Simulation summary

When rock salt tantalum monocarbide (at 10 GPa) is calculated with PBE, the theoretical bandgap energy is 0.0 eV.